DFT results

r2SCAN+rVV10 run on bare C54-TiSi2(001), surface Si atom (bonded to 2 Si and 4 Ti, and to W of the adsorbate; 0.1 Å above the adsorbate-free surface's top heavy atom; one of 2 alike) beside reacted WCl6 (split into Cl3W (on Si and Ti) and 3 × Cl (on Ti)), coverage 0.64 per nm² (remark: the thin slab distorts; the surface is metastable, as it has a lower form; other products may be lower) finished: minimum Si–Si bond length = 2.56 Å, largest bonded Si–Si distance = 2.57 Å, Si-Ti bond length (min) = 2.61 Å, d_max(Si–Ti) = 2.79 Å, Si–W bond length to the adsorbate = 2.45 Å
DFT-HSE06 run on polar orthorhombic (Pca21) ZrO2 with Y on 3.12% of the cation sites and H on 1.56% of the anion sites, stress-free, one quasi-random Zr31YO63H cell, single domain, axis 1 the long one and 3 along the polarization as counted from fluorite (remark: not checked against measurements) finished: piezoelectric charge coefficient (d33) = -1.5 pm/V, piezoelectric charge coefficient (d31) = -4.0 pm/V, piezoelectric charge coefficient (d32) = -2.5 pm/V, piezoelectric charge coefficient (d15) = -3.7 pm/V, piezoelectric charge coefficient (d24) = 7.1 pm/V, d33,f of a substrate-clamped film along the c axis = -3.40 pm/V
DFT-r2SCAN run on interstitial H in amorphous In-Ga-Zn oxide (In:Ga:Zn = 3:1:2), 168-atom sample no. 7 (remark: a learned potential made the glass; the activation energy is too high, to judge by measurements) finished: activation energy for long-range migration out of the deepest trap site, charge +1 = 1.28 eV
TASK run on Si-on-Hf substitutional defect near the amorphous HfO2/amorphous InGaZn4O7 heterointerface, at a depth of 2.5 Å in amorphous HfO2 from interface 1, 7-fold coordinated by O (remark: one site in one model; a metastable level in HSE06; includes a wider rearrangement of the stack; involves a charge at which the stack's own anions bond to each other; not converged with the cell's size; the same calculation in HSE06 missed its lab check) finished: thermodynamic transition level ε(+2/+1) relative to the valence band maximum of amorphous InGaZn4O7 = 0.54 eV
HISS run on N on O's site with added H near the interface of amorphous Al2O3 on amorphous InGaZnO4, 6.5 Å into the amorphous InGaZnO4 from interface 1 (remark: one site in one model; a metastable level in HSE06; the glass itself may hold the carrier; the passivant doesn't stay bonded at the defect; includes a wider rearrangement of the stack; the same calculation in HSE06 missed its lab check) finished: thermodynamic transition level ε(+3/+2) relative to the valence band maximum of amorphous InGaZnO4 = 3.05 eV, thermodynamic transition level ε(+2/+1) relative to the valence band maximum of amorphous InGaZnO4 = 3.28 eV
PBEsol on r2SCAN geometries run on nickel silicide Ni3Si (space group Pm-3m, No. 221), Ti on the Si site, Δμ_i ≤ 0 and vacancy E_f ≥ 0 as the only bounds on the rich limits, no limits from other compounds (remark: not checked against measurements) finished: dissolution energy of Ti from bulk Ti (Ni-rich) = -1.82 eV, dissolution energy of Ti from bulk Ti (Si-rich) = 0.30 eV
r2SCAN+rVV10 on rev-vdW-DF2 geometries run on bare Al(111), ordered monolayer of the carboxylic acid C3H6O2 (R-COOH → RCOO* + ½ H2, R = ethyl), 3.63 molecules per nm², 1 per cell (remark: not checked against measurements; a thicker slab binds a little more weakly) finished: monolayer formation energy per molecule from the uncoated substrate and the vapor (negative values favorable) = -1.90 eV
DFT-PBEsol run on Pd diffusion along the coincidence interface of Rh(111) with Ti-terminated TiN(111), matched at 16:13 surface cells, rotated by 13.9°, TiN strained by -0.4% and -0.4% (remark: the same calculation in r2SCAN missed its lab check; an idealized interface; metastable, as the host can rebuild around the defect) finished: E_m(Pd_Rh–V_Rh) along [-101] = 1.97 eV, E_m(Pd_Rh–V_Rh) along [1-21] = 1.97 eV
ωB97M-V//ωB97X-D3(BJ) run on gas-phase dissociation V(NtBu)Br3⁺ → V(NtBu)Br2 + Br⁺ (remark: not checked against measurements; far from the other functionals; the double hybrid and the other functionals disagree) finished: dissociation energy D_0 = 4.75 eV
HSE06-D3(BJ)//r2SCAN+rVV10 run on NH2/H-terminated Si(100)-(2×1) (one of each per dimer, all NH2 on one side of the row), etch step (*Si)2(*SiH)Si(NH2) + HF(g) + HF(g) → (*Si)2(*SiH)SiF + HF(g) + NH3(g) (HF replacing NH2, with a second HF as the proton's relay), A_cell = 1.18 nm² (remark: r2SCAN+rVV10 missed its lab check on barriers; a higher saddle may lie on the way; the saddle covers only a later part of the step; the saddle covers only part of the step) finished: activation energy of the reverse reaction starting from the adsorbed products = 0.22 eV
r2SCAN on HSE06 geometries run on hexagonal BN, C on the B site adjacent to a missing B atom, at the measured lattice, charge -1, spin 1/2, about Cs symmetry, nucleus: N with 2 B at 1.38 to 1.40 Å, 2.52 Å from the atom with the most spin (remark: in a test radical the isotropic part was over 25% off the all-electron value) finished: isotropic hyperfine parameter A_iso of ¹⁴N = 99.4 MHz, nitrogen-14 anisotropic hyperfine parameter (A∥ − a)/2 = 21.2 MHz
r2SCAN + Landauer transport run on O solute at the Σ5 (310)[001] STGB in bcc W, interstitial, 6.3 solute atoms/nm² (remark: this method missed its lab check on pure metals' clean boundaries; the solute changed the boundary's structure; may not be converged) finished: ΔRA relative to the clean boundary = 0.94 fΩ m², AR = 2.07 fΩ m², average electron reflection coefficient = 64.3 %, Landauer–Büttiker conductance per unit area = 0.3106 ×10¹⁵ S/m²
PBEsol on HSE06 geometries run on SiO2 on 4H-SiC(0001) and (000-1), Si vacancy (charge -2; spin moment 2 μB; 3.8 Å into the 4H-SiC from the interface at the C face (000-1) of 4H-SiC; nearest its centre are C at 2.0 Å, C at 2.1 Å and C at 2.1 Å) in a stack (remark: atoms' shifts narrowly missed their lab check; one small model of the interface) finished: defect-induced initial-state ΔE_B(C 1s) for one atom at a distance of 2.0 Å from the defect center = -1.80 eV, defect-induced C 1s core-level binding energy shift (initial-state approximation, single atom at 2.1 Å from the defect centre, lower-valued of 2 groups there) = -1.94 eV, initial-state ΔBE(C 1s) due to the defect (avg. of 2 atoms, higher ΔBE of 2 site types 2.1 Å from defect center) = -0.91 eV, initial-state contribution to the defect-induced Si 2p binding-energy shift ΔE_B, averaged over 3 atoms at a distance of 3.0 Å from the defect center = -1.06 eV, ground-state (initial-state) Si 2p binding-energy shift due to the defect, averaged over 2 atoms 3.1 Å from the defect's centre, 3rd highest in value of the 3 sorts at that distance = -1.08 eV, initial-state defect-induced Si 2p BE shift (mean of 5 atoms, 3.1 Å from the defect's centre, 2nd highest of 3 sorts there) = -0.95 eV
RPBE run on Cl diffusion along the coincidence interface of Mo(110) with N-terminated WC-type TaN(0001), matched at 15:14 surface cells, rotated by 0.4°, TaN strained by 1.4% and -0.7% (remark: the same calculation in r2SCAN missed its lab check; an idealized interface) finished: energy of Cl in the substitutional position above its ground-state configuration there = 0.00 eV, relative energy of the substitutional Cl–vacancy pair on Mo sites, referenced to the most stable Cl state there = 0.78 eV, energy of the Cl interstitial/interstitialcy relative to the lowest-energy Cl configuration there = 1.07 eV
DFT-PBEsol run on OH-terminated amorphous SiO2 (4.1 OH nm⁻²), band of the scissor of CH2 bonded to C and N (mixed with the antisymmetric deformation of CH3 bonded to C; antisymmetric deformation of CH3 bonded to N; one mode per cell) at the reacting site before the step (O)2Hf(NEtMe)2* + H2O → (O)2Hf(NEtMe)(OH)* + HNEtMe (earlier: Hf(NEtMe)4 binds at O-H and loses NEtMe as HNEtMe, then the grafted group loses NEtMe as HNEtMe to another O-H), 1.5 nm² per periodic cell (remark: not checked against measurements; one small patch, and a learned potential made the glass; rough, from few k-points) finished: infrared band strength per cell, summed over the two in-plane axes = 1.4 km/mol
DFT-r2SCAN run on nickel silicide NiSi2 (space group Fm-3m, No. 225), Ge on Si's site near Si on Ni's site (remark: the real crystal may never be dilute in its defects) finished: relaxation volume V_rel calculated with a supercell of 192 lattice sites = 13.7 Å^3, distance from the point-defect atom to the closest nickel atom = 2.39 Å, Bader charge of the Ge defect atom = 0.08 e